{"formula": "C2/c ZrMo2O8(001) on R-3m Ba2NF(10-14)", "xc": "r2SCAN+rVV10", "W_sep [J m-2]": 1.73, "minimum distance across the interface d_min [Å]": 1.77, "interface dipole [eV]": 3.28}
{"formula": "Si₀.₇₅Ge₀.₂₅/Si(001) heterostructure with an interfacial Ge or Si atom replaced by Be", "case": "1.69×10¹⁴ per cm²", "xc": "DFT-HSE06", "remark": "the alloy is an ordered stand-in", "segregation energy from bulk Si [eV]": -0.31, "segregation energy E_seg from the Si₀.₇₅Ge₀.₂₅ interior [eV]": 0.05, "partition energy in Si₀.₇₅Ge₀.₂₅ relative to Si [eV]": -0.36}
{"formula": "trigonal Ta₂C(0001) grown on rhombohedral RbHoO₂(0001)", "xc": "r2SCAN+rVV10", "minimum distance across the interface d_min [Å]": 3.99, "interface dipole [eV]": 3.63}
{"formula": "B3 AlSb(111)B grown on rhombohedral Bi₄Te₃(101̄4)", "xc": "r2SCAN+rVV10", "W_sep [J m-2]": 0.78, "minimum distance across the interface d_min [Å]": 2.61, "interface dipole [eV]": 0.28}
{"formula": "hexagonal Co(101̄0) grown on orthorhombic YCuS₂(100)", "xc": "r2SCAN+rVV10", "minimum distance across the interface d_min [Å]": 2.19, "interface dipole [eV]": 0.24}
{"formula": "β-Ga₁.₂₅Al₀.₇₅O₃/β-Ga₁.₇₅Al₀.₂₅O₃ heterojunction on β-Ga₂O₃(001)", "xc": "a dielectric-dependent hybrid + spin-orbit coupling", "remark": "this method failed a lab check: barrier for holes", "valence band offset E_v(β-Ga1.25Al0.75O3) − E_v(β-Ga1.75Al0.25O3) [eV]": -0.045}
{"formula": "4H-SiC(0001̄)/ScNi₅ interface", "xc": "r2SCAN with HSE06 band edges", "remark": "this method failed its lab check", "φ_Bn [eV]": 1.08, "φ_Bp [eV]": 2.06}
{"formula": "Fm-3m Ag(111) on P63/mmc K3Bi(0001)", "xc": "r2SCAN+rVV10", "remark": "this method failed a lab check: work of separation", "W_sep [J m-2]": 0.62}
{"formula": "a-Al₀.₇B₀.₃O₁.₅ in contact with GaN", "xc": "r2SCAN with hybrid band edges", "remark": "a learned potential made the glass", "valence-band offset ΔE_v (hole barrier) [eV]": 1.656}
{"formula": "crystalline Pt₃Hf/a-HfO₂ stack, with 7 O/nm² at the interface", "xc": "DFT-r2SCAN", "remark": "a learned potential made the glass", "separated-electrode WF [eV]": 5.441, "unrelaxed work of separation [J m-2]": 3.897}
{"formula": "cubic FeSi(100) with an anti-Ruddlesden-Popper Na₄OI₂(001) overlayer", "xc": "r2SCAN+rVV10 with HSE06 band edges", "valence band offset E_v(Na₄OI₂) − E_v(FeSi) [eV]": -1.30, "conduction band offset E_c(Na₄OI₂) − E_c(FeSi) [eV]": 0.97}
{"formula": "BP(110)/HfMo₂ interface", "xc": "DFT-r2SCAN", "γ_int [J m-2]": 0.93}